Computed values

A C atom (bonded to 2 N, and to Si of the surface) of intact adsorbed 1,3-dimethylimidazol-2-ylidene on dried amorphous SiO2 surface with strained, exposed Si and a free OH density of 1.4 nm⁻² (adsorbate coverage of 0.69 per nm²) was studied in PBEsol ΔSCF on r2SCAN+rVV10 geometries (remark: its lab check passed, but had no case like this; one small patch, and a learned potential made the glass; the surface is metastable, as it has a lower form), where its core-level C 1s binding energy (from the vacuum level of the adsorbate-free surface, calibrated to one measured line) equals 292.41 eV.